{"formula": "N-decorated interface (3.3 N/nm²) between two Si-terminated fluorite CoSi2(111) crystals", "case": "stack given from the bottom upwards, close-packed rows parallel, two leads in alignment", "xc": "r2SCAN", "remark": "an idealized interface; a lower structure may exist", "net Bader charge per area of the N [e/nm²]": -7.5}